compound & symmetry & system & theory & remark & result \\
\hline
In-Ga-Zn oxide (amorphous, 4:1:1 metal atomic ratio) & - & Ga atom (bonded to 5 O; to 6 O without the defect; 3.56 Å from the defect) at interstitial H (charge -1; as H on metal; nearest metals In at 1.8 Å, In at 2.5 Å, In at 2.9 Å, Zn at 3.3 Å and Zn at 3.5 Å) & r2SCAN meta-GGA & not checked against measurements; a learned potential made the glass; usually not the lowest form at this charge; includes a lasting rearrangement of the glass; without the cell's charged background, about 0.2 eV higher per unit of positive charge; with the core hole its sign may differ & Ga 1s XPS binding energy shift (initial-state approximation) referenced to the mean of all Ga sites in the defect-free film -0.03 eV; Ga 1s binding energy shift in the initial-state approximation, relative to the same atom without the defect 0.11 eV \\
β-Si3N4 & P63/m & Ti on Si's site, charge -2, spin 1, about Cs symmetry, nucleus: Si with 4 N at 1.67 to 1.76 Å, 3.32 Å from the atom with the most spin, mean of 2 alike & DD-PBE0 on HSE06 geometries & - & spin density integrated over the atom's Voronoi cell 0.006 electrons \\
gaseous Co(O2CH)2 & - & name: bis(formato)cobalt & ωB97X-D3(BJ) & - & ZPE 1.292 eV \\
cobalt disilicide (CoSi$_2$) & Fm$\bar{3}$m & free-standing 0.82 nm thick (111) film, 8 atomic layers, both faces Si-terminated and cut 1.53 Å above the next Si layer & RPBE on rescaled r²SCAN geometries & - & DOS at E$_F$ 0.291 states/(eV atom) \\
Mo(110), with half a layer of O in threefold hollows (2×1) & - & one impact of a neutral 25 eV Ar atom, incident along the normal, aimed at a point 0.1 Å from the highest Mo atom, on a line that passes 1.77 Å from O 1.1 Å above the top and 1.78 Å from O 1.1 Å above the top, slab at 0 K, at the moment of the greatest force on the projectile & r²SCAN+rVV10 on r²SCAN geometries & not checked against measurements; one trajectory, not a mean & potential energy change ΔE$_{pot}$ from the resting slab and far-off projectile 17.15 eV \\
SiHN(C(CH$_3$)(NCH$_3$))(CH$_3$) on Ni/Si-terminated NiSi(111) & - & - & optB88-vdW//rev-vdW-DF2 & the same calculation in rev-vdW-DF2 missed its lab check; the surface itself rearranges & reaction energy of formation from gaseous CH$_4$, NH$_3$, SiH$_4$ and H$_2$ 2.08 eV \\
O-transfer step from adsorbed CH$_2$CHCH$_2$O to the Rh(111) surface, CH$_2$CHCH$_2$O* → CH$_2$CHCH$_2$* + O* & - & - & r²SCAN+rVV10//rev-vdW-DF2 & the same calculation in rev-vdW-DF2 missed its lab check; the slab's lower magnetic state isn't used & reaction barrier measured from the adsorbed reactant 0.82 eV \\
nickel monoaluminide (NiAl) & Pm$\bar{3}$m & (320) surface, unreconstructed, vicinal to (110), lowest-energy edge termination in PBEsol at midway chemical potentials, whose least coordinated atom is Al with 8 neighbours, with 0.5 more Al atoms per period than the crystal and its terraces would have & RPBE on rescaled PBEsol geometries & not checked against measurements & γ$_{surf}$ (chemical potentials midway between the pure elements' limits) 1.58 J m-2 \\